First-principles data

r²SCAN run on Ag2Ga2SSeTe2 (C2) finished: volume = 26.6 Å³/atom
MACE-MPA-0 (machine-learned potential) run on HfOSn (P3m1) (remark: doubtful: it relaxed to a cell whose proportions differ from the given one's by over 8%) finished: lowest optical phonon at the zone centre (negative if imaginary) = 44.33 cm⁻¹
HSE06 run on Ga2MgN4Si (I-42m), -3% equibiaxial strain in (001) finished: theoretical band gap = 4.50 eV
r²SCAN run on HKO (P21) finished: theoretical band gap = 4.56 eV
HSE06 run on P3PbSbSiZn2 (P1) finished: theoretical smallest direct gap = 0.904 eV
r²SCAN run on Mg2Cd4ZnS7 (R3m) (remark: without LO-TO splitting) finished: highest zone-center phonon = 398 cm-1
HSE06 run on SnPbGe4S2Te4 (Cm) finished: theoretical band gap = 0.66 eV
HSE06+D3(BJ) run on Nb4S5Se3 (Cm), lattice parameters set to Mo4S5Se3 values finished: theoretical band gap = 0.00 eV
r²SCAN run on NaGaO2 (I-42d), -1% biaxial strain in the (100) plane (remark: without LO-TO splitting) finished: highest zone-center phonon = 741 cm-1
r²SCAN run on CdGaAsS (R3m) finished: lattice constant a = 4.049 Å, lattice constant c = 20.21 Å, density = 5.018 g/cm³, mean distance to the nearest neighbour = 2.419 Å
HSE06 run on BiCa2Cs2Sb (P4mm) finished: theoretical smallest direct gap = 1.973 eV, shear modulus (Hill average) = 9.27 GPa, Young's modulus (Hill average) = 23.52 GPa, elastic constant C11 = 36.68 GPa, elastic constant C12 = 4.91 GPa, elastic constant C13 = 11.11 GPa
SevenNet-0 (machine-learned potential) run on disilicon carbide (I-4m2) (remark: doubtful: it relaxed to a cell whose proportions differ from the given one's by over 8%) finished: volume = 13.1 Å³/atom